Calculated properties

an O vacancy holding one H in amorphous Ga-Zn oxide (Ga:Zn = 2:1), charge +1, with H bonded to Ga at 1.54 Å, Zn at 2.07 Å, and 2.17 Å from the nearest O
functional: DFT (r2SCAN)
remark: a learned potential made the glass; this method's wavenumbers just missed their lab check
wavenumber of the stiffest harmonic H mode: 2057 cm⁻¹
q_Bader(H): -0.38 e